| crystal | symmetry | system | method | result |
|---|---|---|---|---|
| AuAgSe | Pmmm | at 15 gigapascals | WC | DOS near E_F (about ±0.2 eV) 0.261 states/eV per atom |
| CdI2-type platinum diselenide | - | biaxial ε_∥ = +0.8%, (0001) plane | PBE+D3(BJ) | DOS near E_F (about ±0.2 eV) 0.240 states/eV per atom; mean Fermi speed 4.800 10⁵ m/s; E_strained − E_unstrained 1.531 meV atom⁻¹; average in-plane normal stress (+ tensile, − compressive) 1.535 GPa |